Calculated properties

## Hf₃Ge(110)/rhombohedral LaAlO₃(10-14) stack
r2SCAN+rVV10 with HSE06 band edges results
remark: this method failed a lab check: a barrier's change between two metals on one substrate
barrier height ΦBn: 0.88 eV
barrier height ΦBp: 4.36 eV

## V₃B₄(001)/AgAlTe₂(110) stack
r2SCAN+rVV10 with HSE06 band edges results
remark: this method failed a lab check: a barrier's change between two metals on one substrate
barrier height ΦBn: 0.99 eV
barrier height ΦBp: 0.97 eV

## film of Ni(111) on BeO(11−20)
r2SCAN+rVV10 with HSE06 band edges results
barrier height ΦBn: 5.15 eV

## film of Sn(100) on BaO(110)
r2SCAN+rVV10 with HSE06 band edges results
barrier height ΦBn: 0.52 eV

## PdAs₂(111)/SrF₂(111) stack
r2SCAN+rVV10 with HSE06 band edges results
remark: this method failed a lab check: a barrier's change between two metals on one substrate
barrier height ΦBn: 3.06 eV
barrier height ΦBp: 6.01 eV

## CaGe/InAlP₂(110)
r2SCAN with HSE06 band edges results
remark: this method failed its lab check
barrier height ΦBn: 0.69 eV
barrier height ΦBp: 1.54 eV

## Hf₃Rh₅/CdS(10-10)
r2SCAN with HSE06 band edges results
remark: this method failed its lab check
barrier height ΦBn: 0.20 eV
barrier height ΦBp: 1.96 eV

## Ir2P on Si(001)
r2SCAN with HSE06 band edges results
remark: this method failed its lab check
barrier height ΦBn: 0.52 eV
barrier height ΦBp: 0.60 eV

## ZrC/AlGaAs₂(001)
r2SCAN with HSE06 band edges results
remark: this method failed a lab check: a barrier's change between two contacts on one III–V crystal; this method failed a lab check: a barrier's change between two nitrides or other such compounds on Si or Ge
barrier height ΦBn: 0.57 eV
barrier height ΦBp: 1.17 eV

## Ru2Si on InP(001)
r2SCAN with HSE06 band edges results
remark: this method failed a lab check: a barrier's change between two contacts on one III–V crystal; this method failed a lab check: a barrier's change between two nitrides or other such compounds on Si or Ge
barrier height ΦBn: 0.39 eV
barrier height ΦBp: 0.94 eV

## Mo₂GaC(0001)/tetragonal ZrO₂(001) stack
r2SCAN+rVV10 with HSE06 band edges results
remark: this method failed a lab check: a barrier's change between two metals on one substrate
barrier height ΦBn: 1.35 eV
barrier height ΦBp: 4.34 eV

## Pt(100)/ScVO₄(101) stack
r2SCAN+rVV10 with HSE06 band edges results
remark: this method failed a lab check: a barrier's change between two metals on one substrate
barrier height ΦBn: 1.08 eV
barrier height ΦBp: 3.06 eV

## TiNi₃/F-terminated diamond(111)
r2SCAN with HSE06 band edges results
remark: this method failed its lab check
barrier height ΦBn: 1.35 eV
barrier height ΦBp: 3.95 eV

## R-3c Ti2O3(01-12) on R-3 ZnSnF6(01-12)
r2SCAN+rVV10 with HSE06 band edges results
remark: this method failed a lab check: a barrier's change between two metals on one substrate
barrier height ΦBn: 1.34 eV
barrier height ΦBp: 4.99 eV

## NiB/Ga₂AsSb(110)
r2SCAN with HSE06 band edges results
remark: this method failed its lab check
barrier height ΦBn: 0.10 eV
barrier height ΦBp: 0.32 eV

## MgCu₂(100)/SiO₂(001) [I-42d] stack
r2SCAN+rVV10 with HSE06 band edges results
remark: this method failed a lab check: a barrier's change between two metals on one substrate
barrier height ΦBn: 2.33 eV
barrier height ΦBp: 5.50 eV

## Ni₃Sn₄/O-terminated diamond(100)
r2SCAN with HSE06 band edges results
remark: this method failed its lab check
barrier height ΦBn: 3.92 eV
barrier height ΦBp: 1.37 eV

## Pt3Sn(111) on GeO2(101) (rutile structure)
r2SCAN+rVV10 with HSE06 band edges results
barrier height ΦBn: 0.98 eV

## 1L TiS₃ supported on Os(0001)
r2SCAN+rVV10 with HSE06 band edges results
remark: the sheet didn't stay whole; this method failed a lab check: a barrier's change between two contacts, against spectra
barrier height ΦBn: 0.076 eV
barrier height ΦBp: 1.039 eV

## HfRu(110)/rhombohedral MoS₂(0001) stack
r2SCAN+rVV10 with HSE06 band edges results
remark: this method failed a lab check: a barrier's change between two metals on one substrate
barrier height ΦBn: 0.65 eV
barrier height ΦBp: 0.76 eV

## Hf₃AlN(001)/MgS(100) stack
r2SCAN+rVV10 with HSE06 band edges results
remark: this method failed a lab check: a barrier's change between two metals on one substrate
barrier height ΦBn: 0.50 eV
barrier height ΦBp: 3.34 eV

## Bi(01-12)/Li₂PdO₂(011) stack
r2SCAN+rVV10 with HSE06 band edges results
remark: this method failed a lab check: a barrier's change between two metals on one substrate
barrier height ΦBn: 1.48 eV
barrier height ΦBp: 1.77 eV

## Ti2Ga3 on AlSb(001)
r2SCAN with HSE06 band edges results
remark: this method failed its lab check
barrier height ΦBn: 1.03 eV
barrier height ΦBp: 0.54 eV

## I4/mmm ZrAl3(101) on Fm-3m BaF2(110)
r2SCAN+rVV10 with HSE06 band edges results
remark: this method failed a lab check: a barrier's change between two metals on one substrate
barrier height ΦBn: 2.25 eV
barrier height ΦBp: 6.58 eV